| Crystal | Symmetry | Method | Remark | Threshold energy for direct absorption of 1 per micrometer [eV] | Computed energy difference ΔE (absorption onset minus band gap) [eV] | Threshold energy for direct absorption of 10 per micrometer [eV] | Linear absorption coefficient (direct transitions, 589 nm) [per μm] | Theoretical maximum power conversion efficiency of a 0.5 μm thick solar cell from direct absorption [%] |
|---|---|---|---|---|---|---|---|---|
| C6H4N2O6 | P21/c | r2SCAN+rVV10 shifted to the HSE06 gap | - | 3.26 | 0.04 | 3.44 | 0.00 | 2.5 |
| C7H3N2O6Rb | C2/c | r2SCAN+rVV10 shifted to the HSE06 gap | - | 3.65 | 0.38 | 4.63 | 0.00 | 1.1 |
| NaSn2(PO4)3 | R-3c | r2SCAN shifted to the HSE06 gap | - | 6.54 | 1.18 | 7.07 | 0.00 | 0.0 |
| KAlF4 | P4/mbm | r2SCAN shifted to the HSE06 gap | - | 9.99 | 0.45 | 10.57 | 0.00 | 0.0 |
| C16H14CdO7 | P-1 | r2SCAN+rVV10 shifted to the HSE06 gap | - | 3.74 | 0.05 | 3.76 | 0.00 | 0.4 |
| C28H18Br4CoF2N2O2 | C2 | r2SCAN+rVV10 shifted to the HSE06 gap | - | 3.13 | 0.15 | 4.12 | 0.00 | 1.1 |
| BaF6Mn | R-3m | r2SCAN+U shifted to the HSE06 gap | - | 5.62 | 0.33 | 6.29 | 0.00 | 0.0 |
| BBiPbS4 | P21 | r2SCAN+rVV10 shifted to the HSE06 gap | - | 2.90 | 0.31 | 3.16 | 0.00 | 5.2 |
| Na2Pb2Ge2O7 | P-3 | r2SCAN shifted to the HSE06 gap | - | 4.15 | 0.45 | 4.50 | 0.00 | 0.0 |
| HoRbSe4Si | P21/m | r2SCAN+rVV10 shifted to the HSE06 gap | 4f levels left out | 3.33 | 0.56 | 3.83 | 0.00 | 2.1 |
| Ba4SSe3 | Pmmm | r2SCAN+rVV10 shifted to the HSE06 gap | - | 3.03 | 0.18 | 3.31 | 0.00 | 4.1 |
| β-O5PV | Pnma | r2SCAN shifted to the HSE06 gap | - | 3.37 | 0.08 | 3.66 | 0.00 | 1.8 |
| Cs2GdO4Y | P-3m1 | r2SCAN shifted to the HSE06 gap | - | 4.54 | 0.34 | 5.65 | 0.00 | 0.0 |
| O6Ta2Zn | Imm2 | r2SCAN shifted to the HSE06 gap | - | 4.83 | 0.36 | 5.08 | 0.00 | 0.0 |
| BaO4TlV | Pnma | r2SCAN shifted to the HSE06 gap | - | 4.93 | 0.24 | 5.06 | 0.00 | 0.0 |
| Cs4H8NaRb3 | R-3m | r2SCAN+rVV10 shifted to the HSE06 gap | - | 3.19 | 0.29 | 3.91 | 0.00 | 2.7 |